Compound  Space group  Functional  ΔH_f [eV per atom]
ZrWMoO7 (zirconium tungsten molybdenum oxide)  P-1  r2SCAN+rVV10  -2.7
W3MnC4 (tungsten manganese carbide)  P-6m2  GGA-PBEsol  -0.1
TiTa2O7 (titanium tantalum oxide)  P63/mmc  r2SCAN+rVV10  -2.9
Sn2FeCd2MgO8  C2/m  r2SCAN+U  -1.9